Ni$_{2}$AgCuIn$_{2}$ (space group P3m1) was studied in HSE06, where its formation energy equals -0.03 eV per atom.
Hg7S2Se2Te3 (space group R3m) was studied in PET-OMat-S (machine-learned potential), where its formation energy equals -0.13 eV per atom.
Hf$_{5}$Cd (space group P4/mmm) was studied in HSE06, where its formation energy equals 0.01 eV per atom.
Y$_{3}$Zr (space group Pmm2) was studied in HSE06 (remark: doubtful: it includes the strain energy of another functional's geometry), where its formation energy equals 0.10 eV per atom.
Within TM, Hg$_{4}$MgS$_{5}$ (space group R3m) (remark: doubtful: it includes the strain energy of another functional's geometry) is found to have a formation energy of -0.38 eV per atom.
Within PET-OMAD-S (machine-learned potential), Y$_{2}$InSn (space group Amm2) is found to have a formation energy of -0.71 eV per atom.
Within LDA, MgGaNO (space group Pca2$_{1}$) (remark: doubtful: it includes the strain energy of another functional's geometry) is found to have a formation energy of -1.82 eV per atom.
AcZn$_{2}$VN$_{4}$ (space group I-42m) was studied in MACE-MPA-0+D3(BJ) (machine-learned potential), where its formation energy equals -0.75 eV per atom.